Calculated properties

Task: estimate the SevenNet-0+D3(BJ) (machine-learned potential) result for GeSi2N4 (space group Pm) (-1% uniaxial strain along [001]).
Answer: E(ε) − E(0) 0.874 meV atom⁻¹ and axial stress under uniaxial loading (tensile positive) -2.479 GPa

Task: estimate the SevenNet-0 (machine-learned potential) result for ordered CoNiGe0.5Si1.5 (space group Pm) (+3% equibiaxial strain in (001), other strain components zero).
Answer: E(ε) − E(0) 26.33 meV atom⁻¹ and mean in-plane stress σ_∥ (positive = tensile) 10.54 GPa

Q: What does PET-OMat-S (machine-learned potential) give for Cd6S3Se2Te (space group Cm) (-0.5% uniaxial deformation along [100])?
A: The E(ε) − E(0) is 0.113 meV atom⁻¹ and the axial stress under uniaxial loading (tensile positive) is -0.238 GPa.

Task: estimate the DFT-LDA result for Rh2PtRu3 (space group P3m1) ((0001) plane strained biaxially by -2%) (remark: doubtful).
Answer: E(ε) − E(0) 23.65 meV atom⁻¹

Task: estimate the MEAM (force field) result for Al4Ni3Co (space group Im-3m) (+1% equibiaxial strain in (001), other strain components zero).
Answer: E(ε) − E(0) 2.228 meV atom⁻¹ and mean in-plane stress σ_∥ (positive = tensile) 2.921 GPa

Task: estimate the DFT (PBEsol) result for VTiSi2 (space group Cmmm) (+3% uniaxial strain along [001]) (remark: doubtful).
Answer: E(ε) − E(0) 5.532 meV atom⁻¹

Task: estimate the DFT (PBE) result for cubic barium metatitanate ((001) plane strained biaxially by +0.8%).
Answer: E(ε) − E(0) 1.297 meV atom⁻¹ and mean in-plane stress σ_∥ (positive = tensile) 2.397 GPa

Task: estimate the optB88-vdW result for ordered Mg0.5Zn0.5O (space group P-4m2) ((001) plane strained biaxially by -0.75%).
Answer: E(ε) − E(0) 0.384 meV atom⁻¹ and mean in-plane stress σ_∥ (positive = tensile) -0.652 GPa

Task: estimate the DFT (PBEsol) result for Sn2CSi5 (space group Cmm2) (-3% axial strain along [100] at fixed cross-section) (remark: doubtful).
Answer: E(ε) − E(0) 8.287 meV atom⁻¹

Task: estimate the DFT (PBE) result for WHfN2 (space group P-6) (+2.4% equibiaxial strain in (0001), other strain components zero) (remark: doubtful).
Answer: E(ε) − E(0) 26.64 meV atom⁻¹

Q: What does DFT (PBEsol) give for WTiAs2 (space group Imm2) ((010) plane strained biaxially by +1%)?
A: The E(ε) − E(0) is 2.199 meV atom⁻¹ and the mean in-plane stress σ_∥ (positive = tensile) is 2.430 GPa.

Q: What does bond-order (force field) give for cadmium(II) telluride (+2.4% uniaxial deformation along [111])?
A: The E(ε) − E(0) is 3.065 meV atom⁻¹ and the axial stress under uniaxial loading (tensile positive) is 1.212 GPa.

Task: estimate the MACE-MPA-0 (machine-learned potential) result for potassium tetrasilicate (space group P-1) (-2.4% uniaxial deformation along [100]).
Answer: E(ε) − E(0) 1.764 meV atom⁻¹ and axial stress under uniaxial loading (tensile positive) -1.437 GPa

Task: estimate the PBE+D3(BJ) result for ordered In0.75Ga0.25Se0.75S0.25 (space group P3m1) (-4.5% equibiaxial strain in (0001), other strain components zero).
Answer: E(ε) − E(0) 38.27 meV atom⁻¹ and mean in-plane stress σ_∥ (positive = tensile) -5.244 GPa

Q: What does DFT (PBE) give for NbZrO4 (space group P-4m2) (+2.4% biaxial strain in the (001) plane)?
A: The E(ε) − E(0) is 21.38 meV atom⁻¹ and the mean in-plane stress σ_∥ (positive = tensile) is 12.24 GPa.

Q: What does SevenNet-0 (machine-learned potential) give for Nb3WO8 (space group C2/m) (+1.5% uniaxial strain along [010], other dimensions held) (remark: doubtful: it relaxed to a cell whose proportions differ from the given one's by over 8%)?
A: The E(ε) − E(0) is 1.835 meV atom⁻¹ and the axial stress under uniaxial loading (tensile positive) is 3.163 GPa.